Calculated properties

A sheet of ordered InTe₀.₂₅S₀.₇₅ (in-plane strain: +3%, biaxial) was studied in GGA-PBE (remark: doubtful), where its electron affinity χ equals 3.96 eV. Within GGA-PBEsol, a sheet of ordered WSe₁.₅S₀.₅ (remark: doubtful) is found to have an electron affinity χ of 3.74 eV. Within PW91, a sheet of S₄SnTi (in-plane strain: +2%, biaxial) is found to have an electron affinity χ of 6.40 eV. Within PW91, a sheet of Bi₂Te₃ (bismuth telluride) (in-plane strain: -1%, biaxial) is found to have an electron affinity χ of 4.30 eV. A sheet of ordered GeS₀.₅Se₀.₅ was studied in GGA-PBEsol, where its electron affinity χ equals 3.36 eV. A sheet of Sc₂Se₂Te was studied in HSE (remark: doubtful), where its electron affinity χ equals 4.55 eV. A sheet of MoWTe4 (+0.75% biaxial strain in its plane) was studied in LDA, where its electron affinity χ equals 3.94 eV. A sheet of GaS (gallium(II) sulfide) (in-plane strain: +1.2%, biaxial) was studied in HSEsol, where its electron affinity χ equals 3.81 eV. Within r²SCAN+D3(BJ), a sheet of Sb₂SeTe₂ (uniaxial Δa/a0 = -0.75%, with a the shortest lattice vector) (remark: doubtful) is found to have an electron affinity χ of 4.13 eV. Within HSE, a sheet of CrMoO₆ (remark: doubtful) is found to have an electron affinity χ of 7.34 eV. Within HSE06@PBE, a sheet of Pb2SSe (+1% biaxial strain in its plane) is found to have an electron affinity χ of 2.85 eV. A sheet of Zr2S3Se was studied in LDA, where its electron affinity χ equals 5.52 eV. A sheet of O₂PbSn (uniaxial Δa/a0 = -0.75%, with a the shortest lattice vector) was studied in revPBE (remark: doubtful), where its electron affinity χ equals 3.03 eV. Within GGA-PBEsol, a sheet of ordered MoSe₁.₇₅S₀.₂₅ (remark: doubtful) is found to have an electron affinity χ of 3.77 eV. A sheet of InSbTe3 (-1% uniaxial strain along a shortest lattice vector) was studied in GGA-PBEsol (remark: doubtful: the cells may differ in a second way, such as a distortion that only some of them made, so their differences needn't come from the stated change), where its electron affinity χ equals 4.45 eV. A sheet of HfSSe was studied in GGA-PBEsol, where its electron affinity χ equals 5.06 eV. Within GGA-PBEsol, a sheet of CuInP2Se6 is found to have an electron affinity χ of 4.46 eV. Within PBE0@PBE, a sheet of Sb₂S₃ (antimony trisulfide) is found to have an electron affinity χ of 3.60 eV. Within GGA-PBE, a sheet of BiSbSe₃ (in-plane strain: +1.2%, biaxial) is found to have an electron affinity χ of 5.22 eV. A sheet of B₂NP (in-plane strain: +1.5%, biaxial) was studied in AM05, where its electron affinity χ equals 3.31 eV. A sheet of CO₂Sn₂ (in-plane strain: +3%, biaxial) was studied in HSE06@PBE, where its electron affinity χ equals 5.80 eV. A sheet of ordered Cd₀.₅Zn₀.₅Cl₂ was studied in LDA, where its electron affinity χ equals 4.38 eV. A sheet of Sb2Se3 (+1% biaxial strain in its plane) was studied in GGA-PBEsol, where its electron affinity χ equals 4.54 eV. A sheet of ZnGa₂S₄ (zinc thiogallate) was studied in GGA-PBE, where its electron affinity χ equals 4.30 eV.